First-principles data

Task: estimate the DFT-r2SCAN result for CsCl-type RhMn.
Answer: mean on site force constant (Mn) 144 N/m and mean on site force constant (Rh) 140 N/m

Q: What does r²SCAN+rVV10 give for orthorhombic Mn<sub>3</sub>Rb<sub>2</sub>S<sub>4</sub> (Ibam)?
A: The mean on site force constant (Rb) is 30 N/m, the mean on site force constant (Mn) is 127 N/m and the mean on site force constant (S) is 112 N/m.

Task: estimate the r²SCAN+U result for trigonal CrYTeO<sub>6</sub> (P-31c).
Answer: mean on site force constant (Y) 181 N/m, mean on site force constant (Cr) 402 N/m, mean on site force constant (Te) 754 N/m and mean on site force constant (O) 238 N/m

Task: estimate the r²SCAN+U result for rhombohedral IrNi<sub>2</sub>CuO<sub>6</sub> (R3).
Answer: mean on site force constant (Cu) 175 N/m, mean on site force constant (Ni) 225 N/m, mean on site force constant (Ir) 625 N/m and mean on site force constant (O) 200 N/m

Q: What does r²SCAN+rVV10 give for monoclinic MnBaSe<sub>2</sub> (P2<sub>1</sub>/c)?
A: The mean on site force constant (Ba) is 72 N/m, the mean on site force constant (Mn) is 98 N/m and the mean on site force constant (Se) is 88 N/m.

Task: estimate the r²SCAN+rVV10 result for rhombohedral VAg<sub>3</sub>SeS<sub>3</sub> (R3m).
Answer: mean on site force constant (Ag) 74 N/m, mean on site force constant (V) 280 N/m, mean on site force constant (Se) 132 N/m and mean on site force constant (S) 149 N/m

Task: estimate the r²SCAN+rVV10 result for K2Cd(SeCN)4·2H2O (C2/c).
Answer: mean on site force constant (Se) 168 N/m

Task: estimate the r²SCAN+rVV10 result for orthorhombic HgPrCsSe<sub>3</sub> (Cmcm).
Answer: mean on site force constant (Cs) 26 N/m, mean on site force constant (Pr) 100 N/m, mean on site force constant (Hg) 78 N/m and mean on site force constant (Se) 86 N/m

Q: What does DFT-r2SCAN give for orthorhombic Hf<sub>2</sub>N<sub>2</sub>S (Immm)?
A: The mean on site force constant (Hf) is 301 N/m, the mean on site force constant (N) is 274 N/m and the mean on site force constant (S) is 117 N/m.

Task: estimate the r²SCAN+rVV10 result for YSb3S6 (P21/m).
Answer: mean on site force constant (Y) 125 N/m, mean on site force constant (Sb) 126 N/m and mean on site force constant (S) 106 N/m

Task: estimate the DFT-r2SCAN result for orthorhombic disilicon dinitride oxide (Cmc2<sub>1</sub>).
Answer: mean on site force constant (Si) 642 N/m, mean on site force constant (O) 382 N/m and mean on site force constant (N) 484 N/m

Q: What does DFT-r2SCAN give for Sr2IrO4 (I41/acd)?
A: The mean on site force constant (Sr) is 111 N/m, the mean on site force constant (Ir) is 548 N/m and the mean on site force constant (O) is 159 N/m.

Q: What does DFT-r2SCAN give for orthorhombic tantalum pentoxide (Pbam)?
A: The mean on site force constant (Ta) is 671 N/m and the mean on site force constant (O) is 261 N/m.

Task: estimate the DFT-r2SCAN result for orthorhombic In<sub>2</sub>Ca<sub>5</sub>P<sub>6</sub> (Pbam).
Answer: mean on site force constant (Ca) 73 N/m, mean on site force constant (In) 142 N/m and mean on site force constant (P) 114 N/m

Task: estimate the r²SCAN+U result for orthorhombic nickel arsenate (Cmce).
Answer: mean on site force constant (Ni) 206 N/m, mean on site force constant (As) 724 N/m and mean on site force constant (O) 264 N/m

Task: estimate the DFT-r2SCAN result for CuGeAsSe (R3m).
Answer: mean on site force constant (Cu) 85 N/m, mean on site force constant (Ge) 164 N/m, mean on site force constant (As) 149 N/m and mean on site force constant (Se) 150 N/m